Computed values

4H-silicon carbide (P6₃mc, #186), Sc(Si)-Si(C) complex, 4H polytype, charge 0, spin 1/2, on the quasi-cubic site of C and the quasi-cubic site of Si, about C3v symmetry, nucleus: C with 4 Si at 1.87 to 1.90 Å, 3.22 Å from the atom with the most spin, mean of 3 alike | r2SCAN on HSE06 geometries | Voronoi spin population of the atom 0.034 electrons
monoclinic hafnium oxide, La(Hf)-W(Hf) complex, charge -2, spin 3/2, about C1 symmetry, nucleus: La with 7 O at 2.24 to 2.48 Å, part of the defect, 3.83 Å from the atom with the most spin | DD-PBE0 on HSE06 geometries | Voronoi spin population of the atom 0.010 electrons